| formula | symmetry | system | theory | result |
|---|---|---|---|---|
| antiperovskite Ca3NSb | - | pressure: 1.5 GPa | LDA | calculated E_gap 0.19 eV |
| ordered Ca2NCl0.5I0.5 | No. 166 | (11-20)-plane biaxial strain: +2.4% | HSE06 | cell parameter a 3.786 Å; unit cell dimension c 42.67 Å; density 3.356 g/cm³; mean nearest-neighbour (NN) spacing 2.643 Å; shortest Cl–neighbor distance in the first coordination shell 3.029 Å; distance from chlorine to the furthest atom in its first coordination sphere 3.060 Å |
| Ta5V | No. 65 | - | rev-vdW-DF2 | DOS within ~0.2 eV of E_F 1.467 states/eV per atom |
| F5FrPb2 | No. 139 | - | PBEsol | formation energy per atom -2.38 eV per atom |